DFT results

BaCd2Mg5 (Immm) / MACE-MPA-0 (machine-learned potential) / formation energy per atom -0.13 eV/atom
In2Ta3Zr3 (I4mm) / DFT (r2SCAN) / formation energy per atom -0.14 eV/atom